formula  system  functional  remark  Ga 1s binding energy shift without final-state effects, relative to the Ga average in the defect-free film [eV]  Ga 1s binding energy shift in the initial-state approximation, relative to the same atom without the defect [eV]
amorphous In-Ga mixed oxide with a molar In-to-Ga ratio of 1:5  Ga atom (bonded to 3 O and 1 H; to 4 O without the defect; 1.63 Å from the defect) at an O vacancy holding one H (charge +1; as H on metal; the missing O was bonded to 1 In and 2 Ga; nearest metals Ga at 1.6 Å, Ga at 2.0 Å, In at 2.5 Å, Ga at 3.3 Å and Ga at 3.6 Å)  r2SCAN  not checked against measurements; a learned potential made the glass; without the cell's charged background, about 0.2 eV higher per unit of positive charge; with the core hole its sign may differ  0.30  0.80
amorphous Ga-Zn mixed oxide with a molar Ga-to-Zn ratio of 2:1  Ga atom (bonded to 4 O; 2.23 Å from the defect) at interstitial H (charge -1; as a hydroxyl; nearest metals Ga at 2.2 Å, Ga at 2.2 Å, Zn at 2.4 Å, Ga at 2.9 Å and Ga at 3.1 Å)  r2SCAN  not checked against measurements; a learned potential made the glass; metals trap two of the electrons; without the cell's charged background, about 0.2 eV higher per unit of positive charge; with the core hole its sign may differ  0.12  0.00
amorphous Ga-Zn mixed oxide with a molar Ga-to-Zn ratio of 1:5  Ga atom (bonded to 4 O; 2.54 Å from the defect) at interstitial H (charge +1; as a hydroxyl; nearest metals Zn at 2.4 Å, Ga at 2.5 Å, Zn at 2.6 Å, Zn at 2.6 Å and Zn at 2.8 Å)  r2SCAN  not checked against measurements; a learned potential made the glass; includes a lasting rearrangement of the glass; without the cell's charged background, about 0.2 eV higher per unit of positive charge; with the core hole its sign may differ  0.28  0.19
amorphous Ga2O3  Ga atom (bonded to 4 O; to 5 O without the defect; 2.14 Å from the defect) at an O vacancy (charge +2; the missing O was bonded to 3 Ga; nearest metals Ga at 2.1 Å, Ga at 2.1 Å, Ga at 2.2 Å, Ga at 3.1 Å and Ga at 3.1 Å)  r2SCAN  not checked against measurements; a learned potential made the glass; without the cell's charged background, about 0.2 eV higher per unit of positive charge; with the core hole its sign may differ  0.19  0.82
amorphous phase of In-Ga-Zn-O with 3:2:1 cation stoichiometry  Ga atom (bonded to 5 O; 3.71 Å from the defect) at interstitial H (charge -1; as H on metal; nearest metals In at 1.8 Å, Ga at 1.9 Å, Ga at 2.3 Å, In at 2.6 Å and Ga at 3.7 Å)  r2SCAN  not checked against measurements; a learned potential made the glass; usually not the lowest form at this charge; includes a lasting rearrangement of the glass; without the cell's charged background, about 0.2 eV higher per unit of positive charge; with the core hole its sign may differ  -0.01  -0.02
amorphous In-Ga mixed oxide with a molar In-to-Ga ratio of 3:1  Ga atom (bonded to 4 O; 3.24 Å from the defect) at interstitial H (charge -1; as H on metal; nearest metals Ga at 1.6 Å, Ga at 2.9 Å, In at 2.9 Å, In at 3.0 Å and Ga at 3.2 Å)  r2SCAN  not checked against measurements; a learned potential made the glass; usually not the lowest form at this charge; without the cell's charged background, about 0.2 eV higher per unit of positive charge; with the core hole its sign may differ  -0.13  -0.01
amorphous Ga-Zn mixed oxide with a molar Ga-to-Zn ratio of 1:1  Ga atom (bonded to 5 O; 3.54 Å from the defect) at interstitial H (charge +1; as a hydroxyl; nearest metals Ga at 2.4 Å, Zn at 2.4 Å, Ga at 2.7 Å, Ga at 2.7 Å and Zn at 2.9 Å)  r2SCAN  not checked against measurements; a learned potential made the glass; includes a lasting rearrangement of the glass; without the cell's charged background, about 0.2 eV higher per unit of positive charge; with the core hole its sign may differ  0.23  0.03
amorphous phase of In-Ga-Zn-O with 1:3:2 cation stoichiometry  Ga atom (bonded to 4 O; 3.91 Å from the defect) at an O vacancy (charge 0; the missing O was bonded to 1 In, 1 Ga and 2 Zn; nearest metals In at 1.5 Å, Zn at 1.8 Å, Ga at 2.0 Å, Zn at 2.5 Å and Ga at 3.6 Å)  r2SCAN  not checked against measurements; a learned potential made the glass; with the core hole its sign may differ  -0.43  0.35
amorphous In-Ga-Zn oxide (In:Ga:Zn = 1:2:1)  Ga atom (bonded to 4 O; 3.28 Å from the defect) at an O vacancy holding one H (charge +1; as H on metal; the missing O was bonded to 1 In and 2 Ga; nearest metals Ga at 1.7 Å, In at 2.7 Å, Ga at 2.9 Å, Ga at 3.0 Å and Zn at 3.1 Å)  r2SCAN  not checked against measurements; a learned potential made the glass; without the cell's charged background, about 0.2 eV higher per unit of positive charge; with the core hole its sign may differ  0.52  -0.10
amorphous InGaZnO4 (a-InGaZnO4)  Ga atom (bonded to 4 O; 3.30 Å from the defect) at an O vacancy holding one H (charge -1; as H on metal; the missing O was bonded to 2 In, 1 Ga and 1 Zn; nearest metals In at 1.8 Å, Zn at 1.9 Å, Ga at 2.3 Å, In at 2.6 Å and Zn at 3.0 Å)  r2SCAN  not checked against measurements; a learned potential made the glass; it may ionize in a larger cell; metals trap two of the electrons, and in HSE06 such forms are almost never as stable as charge +1; without the cell's charged background, about 0.2 eV higher per unit of positive charge; with the core hole its sign may differ  0.10  0.01
amorphous In-Ga-Zn oxide (In:Ga:Zn = 3:1:2)  Ga atom (bonded to 4 O; 2.92 Å from the defect) at an O vacancy holding two H (charge 0; as two H on metals; the missing O was bonded to 2 In, 1 Ga and 1 Zn; nearest metals In at 2.0 Å, In at 2.2 Å, Ga at 2.3 Å, Zn at 2.8 Å and Ga at 3.3 Å)  r2SCAN  not checked against measurements; a learned potential made the glass; includes a lasting rearrangement of the glass; with the core hole its sign may differ  0.08  -0.04
amorphous Ga-Zn oxide (Ga:Zn = 5:1)  Ga atom (bonded to 4 O; 3.18 Å from the defect) at interstitial H (charge +1; as a hydroxyl; nearest metals Ga at 2.4 Å, Zn at 2.5 Å, Ga at 3.0 Å, Ga at 3.1 Å and Ga at 3.2 Å)  r2SCAN  not checked against measurements; a learned potential made the glass; without the cell's charged background, about 0.2 eV higher per unit of positive charge; with the core hole its sign may differ  0.18  0.50
amorphous phase of In-Ga-Zn-O with 2:3:1 cation stoichiometry  Ga atom (bonded to 4 O; 3.77 Å from the defect) at an O vacancy (charge +2; the missing O was bonded to 2 In, 1 Ga and 1 Zn; nearest metals In at 2.0 Å, Zn at 2.0 Å, In at 2.4 Å, Ga at 2.6 Å and Ga at 3.6 Å)  r2SCAN  not checked against measurements; a learned potential made the glass; without the cell's charged background, about 0.2 eV higher per unit of positive charge; with the core hole its sign may differ  0.18  -0.17
amorphous In-Ga mixed oxide with a molar In-to-Ga ratio of 2:1  Ga atom (bonded to 4 O; 3.39 Å from the defect) at interstitial H (charge -1; as H on metal; nearest metals In at 1.7 Å, In at 2.7 Å, In at 2.9 Å, In at 3.3 Å and In at 3.4 Å)  r2SCAN  not checked against measurements; a learned potential made the glass; usually not the lowest form at this charge; includes a lasting rearrangement of the glass; without the cell's charged background, about 0.2 eV higher per unit of positive charge; with the core hole its sign may differ  0.12  -0.27
amorphous In-Ga mixed oxide with a molar In-to-Ga ratio of 1:1  Ga atom (bonded to 4 O; 3.64 Å from the defect) at an O vacancy holding one H (charge +1; as H on metal; the missing O was bonded to 2 In and 1 Ga; nearest metals Ga at 1.7 Å, In at 2.2 Å, In at 2.3 Å, In at 3.6 Å and In at 3.7 Å)  r2SCAN  not checked against measurements; a learned potential made the glass; without the cell's charged background, about 0.2 eV higher per unit of positive charge; with the core hole its sign may differ  -0.09  -0.01
amorphous Ga-Zn oxide (Ga:Zn = 1:2)  Ga atom (bonded to 4 O; 3.52 Å from the defect) at an O vacancy (charge 0; the missing O was bonded to 1 Ga and 3 Zn; nearest metals Zn at 1.7 Å, Zn at 1.8 Å, Zn at 1.9 Å, Ga at 3.0 Å and Zn at 3.2 Å)  r2SCAN  not checked against measurements; a learned potential made the glass; includes a lasting rearrangement of the glass; with the core hole its sign may differ  -0.01  -0.08
amorphous phase of In-Ga-Zn-O with 1:1:2 cation stoichiometry  Ga atom (bonded to 4 O; 3.59 Å from the defect) at interstitial H (charge -1; as H on metal; nearest metals Zn at 1.7 Å, In at 2.0 Å, In at 2.8 Å, Zn at 3.1 Å and Ga at 3.4 Å)  r2SCAN  not checked against measurements; a learned potential made the glass; usually not the lowest form at this charge; without the cell's charged background, about 0.2 eV higher per unit of positive charge; with the core hole its sign may differ  -0.39  -0.10
amorphous phase of In-Ga-Zn-O with 2:1:1 cation stoichiometry  Ga atom (bonded to 4 O; to 5 O without the defect; 2.95 Å from the defect) at an O vacancy holding one H (charge +1; as H on metal; the missing O was bonded to 1 In, 2 Ga and 1 Zn; nearest metals Ga at 1.8 Å, Zn at 1.8 Å, In at 2.2 Å, Ga at 2.9 Å and In at 3.7 Å)  r2SCAN  not checked against measurements; a learned potential made the glass; without the cell's charged background, about 0.2 eV higher per unit of positive charge; with the core hole its sign may differ  -0.02  -0.33
amorphous phase of In-Ga-Zn-O with 4:1:1 cation stoichiometry  Ga atom (bonded to 5 O; 2.71 Å from the defect) at interstitial H (charge +1; as a hydroxyl; nearest metals Ga at 2.7 Å, Ga at 2.7 Å, In at 2.8 Å, In at 2.8 Å and In at 3.0 Å)  r2SCAN  not checked against measurements; a learned potential made the glass; without the cell's charged background, about 0.2 eV higher per unit of positive charge; with the core hole its sign may differ  -0.16  -0.28
amorphous phase of In-Ga-Zn-O with 3:1:1 cation stoichiometry  Ga atom (bonded to 4 O; 3.25 Å from the defect) at an O vacancy with one H 2.2 Å away (charge -1; as H on metal; the missing O was bonded to 2 In and 1 Zn; the metals nearest to the vacant site are In at 1.6 Å, Zn at 1.7 Å, In at 2.4 Å, Ga at 3.3 Å and In at 3.5 Å)  r2SCAN  not checked against measurements; a learned potential made the glass; it may ionize in a larger cell; metals trap two of the electrons, and in HSE06 such forms are almost never as stable as charge +1; without the cell's charged background, about 0.2 eV higher per unit of positive charge; with the core hole its sign may differ  -0.07  -0.03